formula	symmetry	method	result
RbCeCdSe3	Cmcm	r²SCAN+rVV10	me* along a 9.0 m0
silver tantalum fluoride (Ag3TaF8)	C2/c, No. 15	DFT (r2SCAN)	me* (4° from [101]) 0.55 m0; me* (5° from [10−1]) 0.60 m0; electron effective mass along b 0.66 m0